formula & system & functional & remark & fraction of the CBM probability density in layer 2 from the bottom [%] & fraction of the CBM probability density in layer 3 from the bottom [%] \\
\hline
3-layer stack of α-In2Se3-type Ga2Se3 (fourfold side down) in AbBcA BaAcB AbBcA stacking & anion positions in capital letters, lowest atomic plane first & r²SCAN+rVV10 & not checked against measurements; rough, as the gap is nearly or fully closed & 5 & 0.00 \\
3-layer stack of α-In2Se3-type In2S3 (fourfold side down) in AbBcA BcCaB CaAbC stacking & anion positions in capital letters, lowest atomic plane first & rev-vdW-DF2 with spin-orbit coupling & not checked against measurements; rough, as the gap is nearly or fully closed & 0.00 & 99 \\